Calculated properties

When the reaction C6H4N3* + H* → benzotriazole at a full inhibitor layer of benzotriazole (bound by benzotriazole + OH* → C6H4N3* + H2O; 2.1 per nm²) on a-SiO₂ slab with 4.1 surface OH per nm² (in-plane cell area 1.45 nm²) is calculated with transition-state theory on r2SCAN+rVV10 (remark: this method missed its lab check on layers' densities and losses; one patch of a glass that a learned potential made; the slab has a lower form), the −kB d ln k_des/d(1/T) of the gaseous product at 250 °C is 0.80 eV, the log10 of the attempt frequency for desorption of the volatile product in s⁻¹ at 250 °C is 17.2 and the log10[k_des(product) (s⁻¹)] at 250 °C is 9.4. We ran transition-state theory on HSE06-D3(BJ)//r2SCAN+rVV10 on the reaction O-H* + MoO2Cl2 → O-MoO2Cl* + HCl at a full inhibitor layer of butylamine (bound by BuNH2 + OH* → C4H10N* + H2O; 3.6 per nm²), less one molecule per cell, on a-Al₂O₃ slab with 7.2 surface OH per nm² (1.11 nm² supercell, gas pressure 10 Pa) (remark: not checked against measurements; one patch of a glass that a learned potential made; the separated products may be too high; the slab has a lower form; with estimated vibrations) and found that its −kB d ln k_des/d(1/T) of the gaseous product at 400 °C is 0.65 eV and its log10[k_des(product) (s⁻¹)] at 400 °C is 10.8. We ran transition-state theory on r2SCAN+rVV10 on the reaction O-H* + HfI4 → O-HfI3* + HI at a full inhibitor layer of butanethiol (bound by BuSH + OH* → C4H9S* + H2O; 3.3 per nm²), less one molecule per cell, on a-HfO₂ slab with 6.7 surface OH per nm² (1.19 nm² supercell, gas pressure 10 Pa) (remark: not checked against measurements; one patch of a glass that a learned potential made; the separated products may be too high; with estimated vibrations) and found that its −kB d ln k_des/d(1/T) of the gaseous product at 250 °C is 0.45 eV, its log10 of the attempt frequency for desorption of the volatile product in s⁻¹ at 250 °C is 15.5 and its log10[k_des(product) (s⁻¹)] at 250 °C is 11.2. When the reaction N-H* + SiMe2(C2H4CF3)(NMe2) → N-SiMe2(C2H4CF3)* + HNMe2 (SiMe2(C2H4CF3)(NMe2) = (dimethylamino)dimethyl(3,3,3-trifluoropropyl)silane) on amorphous Si3N4 with 4.3 NH2 and 4.3 NH per nm² (1.16 nm² cell, gas at 10 Pa) is calculated with transition-state theory on r2SCAN+rVV10 (remark: not checked against measurements; its edge-sharing tetrahedra may be unusually reactive; one patch of a glass that a learned potential made; the slab has a lower form), the −kB d ln k_des/d(1/T) of the gaseous product at 250 °C is 0.32 eV, the log10 of the attempt frequency for desorption of the volatile product in s⁻¹ at 250 °C is 16.1 and the log10[k_des(product) (s⁻¹)] at 250 °C is 13.0.